Simulation summary

According to r2SCAN, RbScS2 (rubidium scandium sulfide) (#166) has an average vibrational frequency of the rubidium atoms of 86 cm-1, an average vibrational frequency of the scandium atoms of 200 cm-1 and an average vibrational frequency of the sulfur atoms of 224 cm-1.
According to r2SCAN, InPS4 (#82) has an average vibrational frequency of the indium atoms of 118 cm-1, an average vibrational frequency of the phosphorus atoms of 407 cm-1 and an average vibrational frequency of the sulfur atoms of 247 cm-1.
According to r2SCAN, AgZn2GaSe4 (silver zinc gallium selenide) (#121) has an average vibrational frequency of the silver atoms of 80 cm-1, an average vibrational frequency of the zinc atoms of 139 cm-1, an average vibrational frequency of the gallium atoms of 178 cm-1 and an average vibrational frequency of the selenium atoms of 158 cm-1.
At the r2SCAN level, Ag2InGaS4 (silver indium gallium sulfide) (#82) shows an average vibrational frequency of the silver atoms of 67 cm-1, an average vibrational frequency of the indium atoms of 123 cm-1, an average vibrational frequency of the gallium atoms of 179 cm-1 and an average vibrational frequency of the sulfur atoms of 256 cm-1.